Simulation summary

Within HSE06 hybrid DFT, As2 Ba3 O8 [R-3m] is found to have a calculated band gap of 6.27 eV. B3 Ru2 [P6_3/mmc] was studied in DFT-LDA, where its calculated band gap equals 0.00 eV.